Computed values

## AcCr3(BO3)4 [R32]
HSE results
calculated lowest direct bandgap: 4.94 eV
calculated E_g^SOC: 4.87 eV

## Rb2CdU2Se6 [C2/m]
HSE results
calculated lowest direct bandgap: 2.27 eV

## Bi2ZnTiO6 [P4mm]
HSE results
calculated lowest direct bandgap: 3.39 eV
calculated E_g^SOC: 2.25 eV
calculated minimum vertical band gap in the presence of SOC: 2.99 eV

## Li2TlBr3 [P-4m2]
r²SCAN+rVV10 results
calculated lowest direct bandgap: 4.01 eV
calculated E_g^SOC: 3.27 eV

## SrFeIO6 [P312]
r²SCAN results
calculated lowest direct bandgap: 1.61 eV
calculated E_g^SOC: 1.57 eV

## TlAuPSe2S [C2/m]
r²SCAN+rVV10 results
calculated lowest direct bandgap: 1.46 eV
calculated E_g^SOC: 1.22 eV

## ZnInGaS4 [I-4]
GW (G₀W₀@r²SCAN) results
calculated lowest direct bandgap: 3.47 eV
quasi-particle pole strength at the valence band top: 0.77
quasiparticle residue at the bottom of the conduction band: 0.80
calculated E_g^SOC: 3.45 eV
calculated minimum vertical band gap in the presence of SOC: 3.45 eV

## K6Br5Cl [C2/m]
r²SCAN+rVV10 results
calculated lowest direct bandgap: 5.12 eV

## Ra3CdNb2O9 [P-3m1]
HSE results
calculated lowest direct bandgap: 4.57 eV
calculated E_g^SOC: 4.41 eV
calculated minimum vertical band gap in the presence of SOC: 4.49 eV

## NaCuSc2Cl8 [P-1]
HSE results
calculated lowest direct bandgap: 2.55 eV
calculated E_g^SOC: 2.54 eV

## Mg2ScO2(BO3) [Pbam]
HSE results
calculated lowest direct bandgap: 6.61 eV
calculated E_g^SOC: 6.61 eV

## RbTlHg2Se4 [I222]
HSE results
calculated lowest direct bandgap: 2.09 eV
calculated E_g^SOC: 1.92 eV
calculated minimum vertical band gap in the presence of SOC: 2.01 eV